Computed values

S_N in SiN2 (space group Pa-3) was studied in r²SCAN with HSE06 band edges, where its unpaired electrons (charge +1) equals 0.00, its unpaired electrons (charge 0) equals 1 and its unpaired electrons (charge -1) equals 0.00. Within r²SCAN, AlPd2Y(10-11) (space group P63/mmc) (outermost layer Al, subsurface Y and, on the other side, outermost layer Y, subsurface Pd) is found to have a mean surface energy of 1.56 J/m² and a mean tensile surface stress averaged over directions of 0.9 N/m. Al_Sn in SnHf3O8 (space group P2) was studied in r²SCAN with HSE06 band edges, where its emission width at 300 K (electron capture at charge 0) equals 0.73 eV. Within HSE, a (100)-oriented surface of hawleyite (CdS) (outermost layer a half-occupied layer of Cd, subsurface S, from the bulk band edges) is found to have an electron affinity of 4.07 eV. In experiments on CdS (P63mc), the electron affinity is 4.5 eV. Within r²SCAN, an isolated As solute atom in D0a AlCu3 (remark: it replaces Al; with a chemical potential of -0.69 eV for the replaced atom) is found to have a heat of solution from its element of 0.45 eV. The random-alloy phase of CdSiAsP (space group I-42d) was studied in HSE, where its computed band gap equals 1.83 eV. Within HSE, a nearest-neighbor Sc_Hf–Ga_Hf pair in ordered Hf0.5Zr0.5O2 (space group Pc) (an ordered alloy) (remark: the host may rearrange around Ga_Hf–Sc_Hf(+1); a lower state of Ga_Hf–Sc_Hf(+1) may be missing; shallow levels aren't counted) is found to have a highest stable charge of 1 e. Within r²SCAN with HSE06 band edges, Ge_Cd in chalcopyrite CdGeP2 is found to have an emission width at 300 K (electron capture at charge +2) of 0.27 eV.